compound, space group, theory, result, expt.
Mg2Cd3TeS4, I-4m2, r2SCAN+rVV10, mean Bader charge (Mg) 1.68 e; mean Bader charge (Cd) 0.82 e; mean Bader charge (Te) -0.62 e; mean Bader charge (S) -1.30 e, -
LaSc₂Mg, "Immm, orthorhombic", DFT-r2SCAN, resistivity times mean free path along worst axis 86.6 ×10⁻¹⁶ Ω m², -
Sr3PbNiO6, R-3c, r2SCAN+U, mean Bader basin volume (Sr) 16.1 Å³; mean Bader basin volume (Pb) 15.5 Å³; mean Bader basin volume (Ni) 8.6 Å³; mean Bader basin volume (O) 13.7 Å³, -
KCaCu₂Cl₆, "P1̄, triclinic", r2SCAN+U+rVV10, energy of formation -1.6 eV/atom, -
Li₂AcAlO₄, "I4̄2m, tetragonal", DFT-r2SCAN, electron density of states mass 0.46 m_e; effective density of conduction states at 300 K 7.8e+18 per cm³; distance to the next conduction band 0.51 eV; hole mass 1.2 m_e; hole density of states mass 4.1 m_e; effective density of valence states at 300 K 2.1e+20 per cm³, -
Nb₅Al₂Sb, "I4/mcm, tetragonal", DFT-r2SCAN, plasma frequency 2.50 eV; rms Fermi velocity 3.82 ×10⁵ m/s; resistivity times mean free path 32.0 ×10⁻¹⁶ Ω m²; lowest plasma frequency 2.50 eV; highest plasma frequency 2.52 eV; resistivity times mean free path along best axis 31.2 ×10⁻¹⁶ Ω m², -
Y4NiAu3, Pmm2, DFT-r2SCAN, nearest neighbours (Ni–Au) 2.83 Å; nearest neighbours (Y–Ni) 2.87 Å; nearest neighbours (Y–Au) 2.94 Å, -
SrZn2AsN, Cmcm, DFT-r2SCAN, elastic constant (C11) 152 GPa; elastic constant (C12) 29.5 GPa; elastic constant (C13) 51.7 GPa; elastic constant (C22) 162 GPa; elastic constant (C23) 44.0 GPa; elastic constant (C33) 131 GPa, -
CdGaIO₆, "P3̄1c, trigonal", DFT-r2SCAN, electron mass (in the ab plane) 0.31 m_e; electron mass (along c) 0.36 m_e, -
Y₅Pd₂Al₄, "Pbam, orthorhombic", DFT-r2SCAN, resistivity times mean free path along worst axis 61.6 ×10⁻¹⁶ Ω m², -
Nb₃Mn₄Al, "P4/mmm, tetragonal", DFT-r2SCAN, energy of formation 0.0 eV/atom, -
CrTi₄Se₈, "C2/m, monoclinic", DFT-r2SCAN, nearest neighbours (Ti–Se) 2.52 Å; nearest neighbours (Cr–Se) 2.59 Å, -
LaY3Pt8, P3m1, DFT-r2SCAN, states at the Fermi level per eV per atom of its element (La 5d) 0.45; states at the Fermi level per eV per atom of its element (La 4f) 0.065; states at the Fermi level per eV per atom of its element (Y 4d) 0.45; states at the Fermi level per eV per atom of its element (Pt 5d) 0.33, -
SrMgAg₂, "P6₃/mmc, hexagonal", DFT-r2SCAN, mean Bader basin volume (Sr) 22.4 Å³; mean Bader basin volume (Mg) 10.4 Å³; mean Bader basin volume (Ag) 35.8 Å³, -
Mg₃Ir₂In, "Cmmm, orthorhombic", DFT-r2SCAN, colour CIELAB (L*) 80; colour CIELAB (a*) 3; colour CIELAB (b*) 8; colour CIELAB (C*) 8, -
Rb₂PdF₅, "P4/mmm, tetragonal", DFT-r2SCAN, volume 19 Å³/atom, -
Mg2Co3Sb, R-3m, DFT-r2SCAN, bulk modulus 105 GPa, -
rubidium-intercalated graphite (RbC₈), -, DFT-r2SCAN, energy of formation -0.1 eV/atom, formation enthalpy -47.8 kJ/mol
ZnAl₄As₄Se, "R3m, rhombohedral", r2SCAN shifted to the HSE06 gap, calculated onset above band gap 0.52 eV; onset of direct absorption at 10 per μm 3.66 eV; direct absorption at 589 nm 0.00 per μm; efficiency of an ideal solar cell 0.5 μm thick by direct absorption 7.7 %, -
Ac₃ZnGe, "C2/m, monoclinic", DFT-r2SCAN, net spin moment (with spin-orbit coupling) 0.73 μB per formula unit, -
Ca₂ZnIn₃, "Cm, monoclinic", DFT-r2SCAN, permittivity at 633 nm (ε1) 0.55; permittivity at 633 nm (ε2) 30, -
C₁₆H₁₂AgClN₂O₄S, "P1̄, triclinic", r2SCAN+rVV10, elastic constant (C44) 4.3 GPa; elastic constant (C55) 7.1 GPa; elastic constant (C66) 2.7 GPa; elastic constant (C14) -1.8 GPa; elastic constant (C15) -3.2 GPa; elastic constant (C16) -1.2 GPa, -
LiCaRhF6, P-31c, r2SCAN shifted to the HSE06 gap, refractive index at 589 nm (across c) 1.57; refractive index at 589 nm (along c) 1.56, -
Cs3MgBr5, I4/mcm, r2SCAN+rVV10, nearest neighbours (Mg–Br) 2.48 Å; nearest neighbours (Cs–Br) 3.54 Å, -
Sc2SbS, R-3m, DFT-r2SCAN, mean Bader charge (Sc) 1.59 e; mean Bader charge (Sb) -1.56 e; mean Bader charge (S) -1.63 e, -
Ba₂Ag₄GeBi₃, "P4̄m2, tetragonal", r2SCAN+rVV10, reflectance (450 nm) 42 %; reflectance (550 nm) 41 %; reflectance (633 nm) 38 %; reflectance (650 nm) 37 %, -
Mg₃PN, "Pnma, orthorhombic", DFT-r2SCAN, field gradient Vzz (P) -0.37 ×10²¹ V/m²; field gradient's asymmetry (P) 0.89; field gradient Vzz (N) -0.59 ×10²¹ V/m²; field gradient's asymmetry (N) 0.51; quadrupole coupling size (N) 0.291 MHz; highest NQR line (N) 0.256 MHz, -
RaSi(PO₄)₂, "C2/m, monoclinic", DFT-r2SCAN, energy of formation -2.8 eV/atom, -
AuAsTe, "Ima2, orthorhombic", r2SCAN+rVV10, interband ε2 (3 eV) 16; interband ε2 (5 eV) 7.1, -
PrOs2Si2, I4/mmm, DFT-r2SCAN, wavelength (dip in reflectance) 400 nm; reflectance (dip in reflectance) 32 %, -
Sr₂AcTaN₄, "Pmn2₁, orthorhombic", DFT-HSE06, calculated least direct gap 2.52 eV; calculated band gap with spin-orbit coupling 2.46 eV; calculated least direct gap with spin-orbit coupling 2.48 eV, -
Ta₅Fe₃, "P6₃/mcm, hexagonal", DFT-r2SCAN, magnetisation 0.003 T; spin polarisation at Fermi level 6 %, -